Computed values

According to optB88-vdW//rev-vdW-DF2, the reaction H2O* → OH* + H* on Mo(321) precovered with 2.7 CH2CHCH2 per nm² (1.11 nm² cell) (remark: the same calculation in rev-vdW-DF2 missed its lab check on clean surfaces' barriers; any barrier to entering the layer is left out) has an energy of the activated complex relative to the reactant in the gas phase of -0.30 eV.
At the r2SCAN+rVV10//rev-vdW-DF2 level, the reaction Ir(C2H4)2(acac)* → Ir(C2H4)(acac)* + C2H4* on Ir(211) precovered with 2.2 B per nm² (1.82 nm² cell, acac: acetylacetonate) (remark: the same calculation in rev-vdW-DF2 missed its lab check on clean surfaces' barriers; DFT didn't follow the whole path) shows an energy of the activated complex relative to the reactant in the gas phase of -3.41 eV.
At the r2SCAN+rVV10//rev-vdW-DF2 level, N$_2$H$_4$* dissociation to NH$_2$NH* + H* on CH$_3$/Ru(0001) with 5.9 CH$_3$ species/nm² (1.02 nm² surface supercell) (remark: the same calculation in rev-vdW-DF2 missed its lab check on clean surfaces' barriers; any barrier to entering the layer is left out) shows an energy of the activated complex relative to the reactant in the gas phase of -0.56 eV.
At the optB88-vdW//rev-vdW-DF2 level, CH$_3$CH$_2$I(ads) → CH$_2$CH$_2$I(ads) + H(ads) on Rh(111) at a F precoverage of 9.9 nm⁻² (1.01 nm² surface supercell) (remark: the same calculation in rev-vdW-DF2 missed its lab check on clean surfaces' barriers; the barrier may be too high, as the path starts above the reactants' lowest state; any barrier to entering the layer is left out) shows an energy of the activated complex relative to the reactant in the gas phase of -0.68 eV.